Q: What does r²SCAN give for TaAu3 (space group P4/mmm, #123)?
A: The crystal density is 18.37 g/cm3, the average nearest-neighbor distance is 2.876 angstrom, the unit-cell edge length a is 2.933 angstrom, the length of lattice vector c is 8.113 angstrom and the average of the 12 shortest interatomic distances from the Ta site is 2.882 angstrom.

Q: What does GGA-PBEsol give for zinc-blende BP (space group F-43m) (-3.6% biaxial strain in the (111) plane, other dimensions held)?
A: The E(ε) − E(0) is 49.05 meV per atom and the average in-plane normal stress (+ tensile, − compressive) is -19.59 GPa.